{"compound": "interstitial N at the coincidence interface of NiAl(110) with N-terminated wurtzite AlN(000-1)", "system": "Γ = 1/0.93 atoms/nm², 8:11 interface supercell, twisted by 12.4°, AlN lattice strained 3.7% and -2.7%", "method": "PBEsol", "remark": "not checked against measurements; an idealized interface, with no sites tried inside the AlN", "ground-state-site segregation energy from an interstitial site in bulk NiAl (negative if energetically favourable) [eV]": -2.01}